Crystal	Space group	Case	Functional	Remark	Substitution energy [eV]
Ba1 O8 Rh4	R-3m, No. 166	S_O (site 1 of 2), 1 out of 16	LDA	doubtful: it includes the strain energy of another functional's geometry	1.18
Ga1 O6 Sc3	R-3, No. 148	Cd_Sc, 1 out of 12	TM	doubtful: it includes the strain energy of another functional's geometry	7.95
HfZrCTe	P-3m1	Ta substituting for Hf, 1 in 8	BEEF-vdW	doubtful: it includes the strain energy of another functional's geometry	1.20
silicon carbide	P3m1, No. 156	Te_Si (site 4 of 5), 1 out of 20	r2SCAN	-	7.66